Computed values

Crystal & System & Functional & Remark & Infrared intensity (per cell, field normal to the surface) [km/mol] \\
\hline
amorphous SiO$_{2}$ with 4.1 OH/nm² & band of the C-C stretch of CH3 bonded to C (mixed with the C-C stretch of CH2 bonded to C and Si; one mode per cell) at the reacting site before the step O-H* + O-Si(nPr)Cl2* → (O)2Si(nPr)Cl* + HCl (earlier: Si(nPr)Cl3 binds at O-H and loses Cl as HCl), A$_{cell}$ = 1.5 nm² & GGA-PBEsol & not checked against measurements; one small patch, and a learned potential made the glass & 1.2 \\